Calculated properties

We ran rVV10 on a neutral Mo-on-Se antisite (site 3 of 3) in Mo4SSe3Te4 [P3m1] (48-site supercell) (remark: doubtful) and found that its M_tot per cell is 0.110 Bohr magnetons and its maximum site-projected spin moment is 0.039 Bohr magnetons. When a Ta-on-Sn substitution in ordered Sn0.5Si0.5O2 [P21] (1-in-4 replacement) is calculated with revTPSS, the M_tot per cell is 1 Bohr magnetons and the maximum site-projected spin moment is 0.359 Bohr magnetons. We ran LDA on an I-on-S substitution in MgCo2S4 (magnesium cobalt sulfide) [Fd-3m] (1-in-16 replacement) (remark: doubtful) and found that its M_tot per cell is 0.000 Bohr magnetons and its maximum site-projected spin moment is 0.000 Bohr magnetons. When a neutral vacancy on the Ge sublattice in TiGeO4 [P-421m] (24-site supercell) is calculated with r²SCAN, the M_tot per cell is 4 Bohr magnetons and the maximum site-projected spin moment is 0.850 Bohr magnetons. When a neutral vacancy on the In sublattice in ordered In0.5Al0.5N [I-42d] (32-site supercell) is calculated with r2SCAN+D4, the M_tot per cell is 1 Bohr magnetons and the maximum site-projected spin moment is 0.182 Bohr magnetons. We ran mBJ on Sb substituting for Si in SiO2 [Pna21] (25% Sb) and found that its M_tot per cell is 1 Bohr magnetons and its maximum site-projected spin moment is 0.259 Bohr magnetons. We ran r²SCAN on As substituting for Se (site 5 of 5) in a sheet of Ga6Se5S (1 in 15) and found that its M_tot per cell is 1 Bohr magnetons and its maximum site-projected spin moment is 0.217 Bohr magnetons. We ran PBE0 on a neutral native Br interstitial in K3Cl2Br [P-6m2] (24-site supercell) (remark: doubtful) and found that its M_tot per cell is 0.000 Bohr magnetons and its maximum site-projected spin moment is 0.000 Bohr magnetons. We ran GGA-PBEsol on a Sb-on-Si substitution in beta-yttrium disilicate (1-in-6 replacement) and found that its M_tot per cell is 1 Bohr magnetons and its maximum site-projected spin moment is 0.205 Bohr magnetons. We ran r2SCAN+rVV10 on a Bi-on-S substitution (site 2 of 2) in Zn3SSeTe [P3m1] (1-in-6 replacement) and found that its M_tot per cell is 1 Bohr magnetons and its maximum site-projected spin moment is 0.174 Bohr magnetons. When a Zn-on-Co substitution (4-fold site) in Co2AlO4 [Imma] (1-in-8 replacement) is calculated with GGA-PBEsol, the M_tot per cell is 3 Bohr magnetons and the maximum site-projected spin moment is 2.371 Bohr magnetons. We ran r²SCAN on a Hg-on-Al substitution in AlB2P3 [Cmc21] (1-in-12 replacement) (remark: doubtful) and found that its M_tot per cell is 0.252 Bohr magnetons and its maximum site-projected spin moment is 0.022 Bohr magnetons. When a Zr-on-Lu substitution in LuYO3 [P3m1] (doped at 1 in 6, biaxially strained by +1% in the (0001) plane) is calculated with HSEsol (remark: doubtful: the k-mesh, or the interpolation on it, may be too coarse), the M_tot per cell is 0.000 Bohr magnetons and the maximum site-projected spin moment is 0.000 Bohr magnetons. When a neutral Ni-on-Si antisite (site 2 of 2) in NiSi3P4 [I-42m] (32-atom cell) is calculated with GGA-PBEsol (remark: doubtful), the M_tot per cell is 0.303 Bohr magnetons and the maximum site-projected spin moment is 0.038 Bohr magnetons. When a Ta-on-W substitution in WMoSe3Te [P3m1] (1-in-4 replacement) is calculated with GGA-PBE (remark: doubtful: the moment doesn't fit the electron count, so bands are partly filled on this k-mesh), the M_tot per cell is 0.622 Bohr magnetons and the maximum site-projected spin moment is 0.146 Bohr magnetons. We ran GGA-PBE on a Ta-on-Hf substitution (site 1 of 2) in Hf2Si3C5 [Cm] (1-in-6 replacement) (remark: doubtful: it relaxed to a cell whose proportions differ from the given one's by over 8%) and found that its M_tot per cell is 0.747 Bohr magnetons and its maximum site-projected spin moment is 0.120 Bohr magnetons. When a neutral vacancy on the Al sublattice (site 1 of 3) in GaAl5N6 [R3] (48-site supercell) is calculated with r²SCAN, the M_tot per cell is 3 Bohr magnetons and the maximum site-projected spin moment is 0.466 Bohr magnetons. When Cd substituting for Li in LiMgVO4 [Cmcm] (1 in 4) is calculated with GGA-PBEsol, the M_tot per cell is 0.999 Bohr magnetons and the maximum site-projected spin moment is 0.518 Bohr magnetons. When a Ni-on-Li substitution in B1 lithium hydride (12.5% Ni substitution) is calculated with AM05 (remark: doubtful: the moment doesn't fit the electron count, so bands are partly filled on this k-mesh), the M_tot per cell is 0.632 Bohr magnetons and the maximum site-projected spin moment is 0.410 Bohr magnetons. We ran optB88-vdW on an As-on-S substitution (next to 3 Hf) in HfSnS4 [P-3m1] (1-in-16 replacement) (remark: doubtful) and found that its M_tot per cell is 0.303 Bohr magnetons and its maximum site-projected spin moment is 0.112 Bohr magnetons. When a Pb-on-Li substitution in Li6CaCl8 [Fm-3m] (1-in-12 replacement) is calculated with LDA, the M_tot per cell is 0.998 Bohr magnetons and the maximum site-projected spin moment is 0.275 Bohr magnetons. We ran GGA-PBEsol on a neutral S-on-Au antisite in LiAuS [Fddd] (24-site supercell) and found that its M_tot per cell is 0.969 Bohr magnetons and its maximum site-projected spin moment is 0.209 Bohr magnetons. We ran LDA on a neutral vacancy on the S sublattice (next to 1 Mg and 3 Sc) in Sc4MgZnS8 [F-43m] (28-site supercell) (remark: doubtful) and found that its M_tot per cell is 0.103 Bohr magnetons and its maximum site-projected spin moment is 0.035 Bohr magnetons. When a neutral Cd vacancy in fluorite CdF2 [Fm-3m] (24-atom cell) is calculated with r²SCAN, the M_tot per cell is 2 Bohr magnetons and the maximum site-projected spin moment is 0.158 Bohr magnetons.